At the HSE06 level, V_As near the Al2O3/As-terminated GaAs(001) interface (0.7 Å into the GaAs from interface 1, the upper As-terminated (001) face of GaAs against Al2O3, site bonded to 2 Al + 2 Ga) (remark: one site in one model; the carrier is trapped on other atoms nearby; this method missed its lab check) shows an isotropic part of the 75As hyperfine tensor at the atom with the largest spin, charge state -2 of -24.0 MHz.